Formula, System, Method, Remark, min. Nb–N dist. [Å], Bond-vector change averaged over bonds far from the dopants [Å]
a free-standing (101) film of 6 cation layers cut from tetragonal (P42/nmc) ZrO2, "indexed on a 3.6 × 3.6 × 5.2 Å cell, bare, doped with 1 Nb for Zr and 1 N for O per 45 Å² cell, dopants in the outermost cation layer", r²SCAN+rVV10, not checked against measurements, 1.95, 0.01